crystal  symmetry  functional  remark  result
ordered Sc0.875In0.125N  P2/m  PBE  doubtful  conduction-band effective mass 0.27 m_0
NaAgO2  C2/m  PBEsol  -  cell length a 6.462 Å; b-axis length 2.976 Å; lattice constant c 6.223 Å; volumetric mass density 5.203 g cm⁻³; mean nearest-neighbor separation 2.098 Å; lattice angle β of the conventional cell 119.7 °